Calculated properties

Compound	Symmetry	Case	Method	Remark	Result
Aurivillius-phase strontium bismuth tantalum oxide	Cmc2₁	point defect Be(Bi)	DD-RSH-CAM	-	minimum Be–O interatomic distance in charge state +3 1.52 Å; Be off-site displacement, q = +3 1.24 Å; minimum Be–O interatomic distance in charge state +2 1.53 Å; Be off-site displacement, q = +2 1.46 Å; minimum Be–O interatomic distance in charge state -1 1.54 Å; Be off-site displacement, q = -1 1.19 Å
hafnium(IV) silicate	I4₁/amd	point defect Be(Si)	DFT (r2SCAN)	this charge state isn't settled	minimum Be–O interatomic distance in charge state +1 1.58 Å; Be off-site displacement, q = +1 0.03 Å